Simulation summary

formula, space group, case, experimental value, theory, remark, formation energy [eV/atom]
Sr2K5P3, I4/mmm, -, -, PBEsol+D3(BJ), doubtful: it includes the strain energy of another functional's geometry, -0.53
PdPtSi2, Pmn21, -, -, DFT (PBEsol), -, -0.69
PbAu2Na2Ge, Cm, -, -, r2SCAN meta-GGA, doubtful: it includes the strain energy of another functional's geometry, -0.31
Bi2Sb2Se3Te3, C2/m, -, -, PBE+D4, doubtful: it includes the strain energy of another functional's geometry, -0.25
Li2Ba2CS, P-6m2, -, -, r2SCAN meta-GGA, -, -0.54
NbGeCSi, P3m1, -, -, DFT (PBEsol), -, 0.15
Al2In2SbPAs2, Pm, -, -, DFT (PBE), -, -0.29
VScC2, R-3m, -, -, PET-MAD-S 1.6 (machine-learned potential), -, -0.64
GeHf2N4, Pm, -, -, DFT (PBEsol), doubtful, -0.98
GeBiSbTe4, R3m, "isolated sheet, 1 layer", -, optB88-vdW, doubtful: it includes the strain energy of another functional's geometry, -0.10
TaTi2Se6, C2/m, -, -, rev-vdW-DF2, doubtful: it includes the strain energy of another functional's geometry, -1.05
Sb2SeTe2, R3m, "sheet, 1 layer", -, PET-OMat-S+D3(BJ) (machine-learned potential), -, -0.09
Mo3CP2, R32, -, -, r²SCAN+SOC, doubtful: it includes the strain energy of another functional's geometry, -0.35
AlBiS3, P3m1, -, -, MACE-MPA-0+D3(BJ) (machine-learned potential), -, -0.72
GaAlIn4PAs5, Cm, -, -, DFT (PBE), -, -0.30
Rb2AgInBr5Cl, I4mm, -, -, PET-MAD-S 1.6 (machine-learned potential), -, -1.47
aluminum nitride (AlN), Fm-3m, -, AlN (P63mc): formation enthalpy -318 kJ/mol (298.15 K), DFT (PBE), -, -1.18
Al4Li9, P-1, -, -, PET-OMat-S (machine-learned potential), -, -0.16
NbTaNa2O6, R3, -, -, SCAN, doubtful: it includes the strain energy of another functional's geometry, -2.87
VWSi4, Cmmm, -, -, r²SCAN+rVV10, doubtful: it includes the strain energy of another functional's geometry, -0.38
SnPb4MgSe5S, Pm, -, -, DFT (PBE), -, -0.63
GaScO3, R32, -, -, DFT (PBE), doubtful: it includes the strain energy of another functional's geometry, -2.61
B1 potassium fluoride, -, -, formation enthalpy -567.3 kJ/mol (298 K), SevenNet-0 (machine-learned potential), -, -2.71
Co2Ni3Cu, Cm, -, -, rSCAN, doubtful: it includes the strain energy of another functional's geometry, 0.05